Computed values

| formula | symmetry | theory | result |
|---|---|---|---|
| Ca₂TiO₄ | I4/mmm | HSE | computed minimum direct band gap 3.76 eV |
| CaMg₂As₂ | P3̄m1 | HSE | computed minimum direct band gap 2.46 eV; bandgap calculated with spin–orbit coupling (SOC) 1.83 eV |